Compound & Case & Theory & Remark & Initial-state O 1s binding-energy shift (relative to its element's mean in the defect-free film) [eV] & Initial-state O 1s binding-energy shift (relative to the same atom without the defect) [eV] \\
\hline
amorphous ternary oxide containing indium and zinc in a mole ratio of 1 to 2 & O atom (bonded to 1 In and 3 Zn; to 1 In and 4 Zn without the defect; 2.95 Å from the defect) at interstitial H (charge -1; as a hydroxyl; nearest metals Zn at 2.7 Å, In at 2.7 Å, Zn at 2.8 Å, Zn at 3.1 Å and Zn at 3.1 Å) & r²SCAN & not checked against measurements; a learned potential made the glass; it may ionize in a larger cell; metals trap two of the electrons, and in HSE06 such forms are almost never as stable as charge +1; includes a lasting rearrangement of the glass; without the cell's charged background, about 0.2 eV higher per unit of positive charge; with the core hole its sign may differ & 0.32 & -0.25 \\